Computed values

With PBE, we obtain for an atomically thin sheet of PtHfSe<sub>4</sub> a conduction band minimum below the vacuum level of 4.57 eV.
With RPBE, we obtain for an atomically thin sheet of NaSbSeTe (uniaxial Δa/a<sub>0</sub> = -1.2%, with a the shortest lattice vector) a conduction band minimum below the vacuum level of 4.15 eV.
Calculations on an atomically thin sheet of Bi<sub>2</sub>Sb<sub>2</sub>SeS<sub>2</sub>Te<sub>3</sub> with HSEsol yield a conduction band minimum below the vacuum level of 4.82 eV.
With MS2, we obtain for an atomically thin sheet of SnHfS<sub>2</sub>Se<sub>2</sub> (ε<sub>yy</sub> = +2%, other strain components zero, y in-plane and ⊥ shortest lattice vector) (remark: doubtful) a conduction band minimum below the vacuum level of 6.17 eV.
With HSE06@PBE, we obtain for an atomically thin sheet of Tl<sub>4</sub>O<sub>3</sub> (biaxial in-plane strain ε = -2%) a conduction band minimum below the vacuum level of 3.42 eV.
With HSE06, we obtain for an atomically thin sheet of MoSSe (remark: doubtful) a conduction band minimum below the vacuum level of 4.19 eV.
With revPBE, we obtain for an atomically thin sheet of Sn<sub>2</sub>SeS<sub>3</sub> (biaxial in-plane strain ε = +3%) a conduction band minimum below the vacuum level of 5.28 eV.
Calculations on an atomically thin sheet of Sn<sub>3</sub>ZnO<sub>4</sub> with PBEsol+U (remark: doubtful) yield a conduction band minimum below the vacuum level of 2.84 eV.
With rSCAN, we obtain for an atomically thin sheet of ZrSSe (biaxial in-plane strain ε = +2%) (remark: doubtful) a conduction band minimum below the vacuum level of 5.03 eV.
Calculations on a sheet of TlGaTe2 with PBE (remark: doubtful) yield a conduction band minimum below the vacuum level of 3.99 eV.
Calculations on a sheet of CdBi2S4 with HSEsol yield a conduction band minimum below the vacuum level of 4.99 eV.
Calculations on an atomically thin sheet of BiSc<sub>2</sub>SbSe<sub>4</sub>Te<sub>2</sub> (biaxial in-plane strain ε = +1%) with WC (remark: doubtful) yield a conduction band minimum below the vacuum level of 3.24 eV.
With PBE, we obtain for a sheet of Hf3ZrSe8 (+1.5% biaxial strain in its plane) a conduction band minimum below the vacuum level of 4.99 eV.
Calculations on a sheet of HfZrSe4 (+2.4% uniaxial strain in its plane, at right angles to a shortest lattice vector, other dimensions held) with PBEsol yield a conduction band minimum below the vacuum level of 5.13 eV.
With LDA, we obtain for an atomically thin sheet of thallous fluoride a conduction band minimum below the vacuum level of 2.68 eV.
Calculations on an atomically thin sheet of PbMg<sub>2</sub>Br<sub>6</sub> with PBEsol yield a conduction band minimum below the vacuum level of 3.46 eV.
Calculations on an atomically thin sheet of Bi<sub>2</sub>PbSe<sub>4</sub> (ε<sub>yy</sub> = +3%, other strain components zero, y in-plane and ⊥ shortest lattice vector) with SCAN yield a conduction band minimum below the vacuum level of 5.23 eV.
Calculations on a sheet of SnGePCl (+0.75% biaxial strain in its plane) with HSE03 yield a conduction band minimum below the vacuum level of 4.27 eV.
With PBE, we obtain for an atomically thin sheet of AlB<sub>3</sub>N<sub>2</sub>P<sub>2</sub> (biaxial in-plane strain ε = -1.5%) (remark: doubtful) a conduction band minimum below the vacuum level of 3.67 eV.
Calculations on an atomically thin sheet of Sc<sub>2</sub>SeTe<sub>2</sub> (ε<sub>yy</sub> = +2.4%, other strain components zero, y in-plane and ⊥ shortest lattice vector) with PBE yield a conduction band minimum below the vacuum level of 4.65 eV.
Calculations on an atomically thin sheet of BiInSTe<sub>2</sub> with PBE (remark: doubtful) yield a conduction band minimum below the vacuum level of 4.84 eV.
With HSE06@PBE, we obtain for an atomically thin sheet of indium monosulfide (fixed InSe cell) a conduction band minimum below the vacuum level of 4.95 eV.
Calculations on an atomically thin sheet of Sb<sub>2</sub>SeTe<sub>2</sub> (biaxial in-plane strain ε = +2.4%) with HSE06 yield a conduction band minimum below the vacuum level of 4.74 eV.
With PBEsol, we obtain for an atomically thin sheet of NiO<sub>8</sub>Cl<sub>2</sub> a conduction band minimum below the vacuum level of 6.28 eV.